First-principles data

Crystal & Symmetry & Case & Method & Refractive index n at 589 nm with electron-hole interaction \\
\hline
Ge$_{3}$Cl$_{2}$Br$_{4}$ & P-3m1 & +3.6% biaxial strain in the (0001) plane & HSE06+BSE & 2.662 \\